At the one-shot HSE06 on r²SCAN+rVV10 orbitals and geometries level, a free-standing slab model of the anatase (I41/amd) TiO2 (101) surface containing 6 cation layers (p(2×1), clean surfaces, 2 substitutional Dy at Ti sites with 1 O vacancy per 39 Å² cell, dopants in the middle of the film) (remark: not checked against measurements; one-shot gaps come out too wide in this compound; the k-mesh can miss a band edge; 4f levels left out) shows an EEA on the high-vacuum-level side of the film of 4.03 eV, an electron affinity Eea of the termination with the lower vacuum energy of 3.84 eV and a computed electronic band gap (counting any surface states) of 4.37 eV.
At the RPBE on r²SCAN geometries level, a beryllium-on-ruthenium substitution in cubic RuAl in Pm-3m (remark: not checked against measurements) shows a heat of solution of beryllium (references: bulk Be and bulk Ru) of 0.84 eV.
According to rev-vdW-DF2//r²SCAN+rVV10, octafluorocyclobutane adsorbed on bare β-Si3N4(0001) (coverage 0.67 per nm², reacted: split into C4F5 (on N and Si) and 3 × F (on Si), 3 C-F bonds opened) (remark: not checked against measurements; the surface is metastable, as it has a lower form; other products may be lower) has a ΔE_ads, reactive, from the gas phase (exothermic < 0) of -6.88 eV.
According to r²SCAN+rVV10, one N2 molecule in MgSiO3 in the amorphous state (site of lowest insertion energy in one supercell, nearest atom of the unperturbed glass 2.58 Å from its center, tightest contact N–Mg 2.44 Å, thermal motion neglected) (remark: a learned potential made the glass) has a molecular Bader charge of -0.06 e, a bond distance within the molecule of 1.112 angstrom, a maximum atomic displacement of the glass of 0.20 angstrom and a strain energy stored in the glass of 0.11 eV.
According to ωB97M-V/C-PCM//B3LYP-D4, the reaction SiF3-SiH2SiH3 + HF (Si-Si cleavage, aqueous, Si cluster model) (extra explicit waters: 3, etchant: 1 M, mechanism: associative) (remark: this method missed its lab check) has a free energy of the pre-reaction complex with respect to the isolated reactants at 25 °C of 28.3 kJ mol⁻¹, a Gibbs free energy of the first transition state (Si-F bond formation and 2 H transfers) relative to the separated reactants at 25 °C of 33.4 kJ mol⁻¹, a Gibbs free energy of the intermediate (adduct) relative to the separated reactants at 25 °C of 19.7 kJ mol⁻¹, a free-energy change at 25 °C on going from the separated reactants to the second transition state (in which Si–Si breaks and H is transferred) of 104.2 kJ mol⁻¹ and a Gibbs free energy of the product complex relative to the separated reactants at 25 °C of -95.4 kJ mol⁻¹.
According to r2SCAN meta-GGA, platinum at the Σ7 (21-30)[0001] symmetric tilt grain boundary in hcp ruthenium (solute swapped for a Ru atom 2.1 Å from the plane of the boundary, one per 0.61 nm² of boundary area) (remark: this method missed its lab check) has a segregation energy relative to a substitutional site in bulk Ru (negative = favorable segregation) of -0.15 eV.
According to r²SCAN+rVV10, iPrOH adsorbed on a free monolayer of WS2 (coverage 0.72 per nm², intact) (remark: not checked against measurements) has an adsorption energy, negative when adsorption is favourable of -0.33 eV.
At the r²SCAN+rVV10 level, one N atom on free-standing monolayer 1H-WS2 with two S vacancies, one in each face and as close as they can be (remark: barely checked against measurements) shows an adsorption energy at the most favorable site (isolated-atom reference, positive if exothermic) of 6.40 eV, an E(adsorbed) − E(sheet) − ½E(N2), deepest site of -1.62 eV and a relative stability vs an adatom on the pristine sheet at the deepest site (negative = more stable) of -5.49 eV.